gallium(III) arsenide, O(As)–S(As) center, charge +1, spin 1/2, about Cs symmetry, nucleus: Ga with 2 As at 2.48 Å and 1 S at 2.50 Å, with the most spin
functional: HSE06
remark: this charge is never the stable one; the isotropic part lacks core polarization
⁶⁹Ga A-tensor eigenvalue of least magnitude: 2526 MHz
⁶⁹Ga A-tensor eigenvalue of intermediate magnitude: 2526 MHz
gallium-69 hyperfine parameter along the principal axis of strongest coupling: 2753 MHz

wurtzite GaN [P63mc], Fe on Ga's site next to Mg on Ga's site, charge 0, spin 2, about Cs symmetry, nucleus: Ga with 4 N at 1.94 to 1.97 Å, 3.2 Å from the atom with the most spin, mean of 2 alike
functional: HSE06
remark: the isotropic part lacks core polarization
⁶⁹Ga A-tensor eigenvalue of least magnitude: 9.44 MHz
⁶⁹Ga A-tensor eigenvalue of intermediate magnitude: 10.3 MHz
gallium-69 hyperfine parameter along the principal axis of strongest coupling: 13.5 MHz